{"compound": "a-SiO2 (4.1 OH/nm²)", "system": "gain peak (mostly the antisymmetric Si-O stretch of O bonded to two Si) in the infrared difference spectrum (after less before, reacting groups only, field normal to the surface, 20 cm-1 line width) of the step O-H* + O-SiMe2(NMe2)* → (O)2SiMe2* + HNMe2 (earlier: SiMe2(NMe2)2 binds at O-H and loses NMe2 as HNMe2), cell covering 1.5 square nanometres", "method": "r2SCAN+rVV10", "remark": "not checked against measurements; one small patch, and a learned potential made the glass; the product may have lower forms", "infrared intensity gained (per cell, as that of one line of the same height) [km/mol]": 330}
{"compound": "H/Si(100)-(2×1) at 1 ML coverage (one H on each dimerized Si)", "system": "gain peak (mostly the antisymmetric C-H stretch of CH3 bonded to C) in the infrared difference spectrum (after less before, reacting groups only, field normal to the surface, 20 cm-1 line width) of the step Si-H* + Si(nPr)Cl3 → Si-Si(nPr)Cl2* + HCl, cell covering 1.2 square nanometres", "method": "r2SCAN+rVV10", "remark": "not checked against measurements; this method's intensities are noisy on Si and Ge, and weak ones by twofold or more; the product may have lower forms", "infrared intensity gained (per cell, as that of one line of the same height) [km/mol]": 13}